{"compound": "BaSrPd2Si2Ge4", "space_group": "Amm2", "method": "TPSS", "remark": "doubtful: it includes the strain energy of another functional's geometry", "mixing energy relative to BaPdSiGe2 and SrPdSiGe2 in the I4mm structure [meV per atom]": 1.239}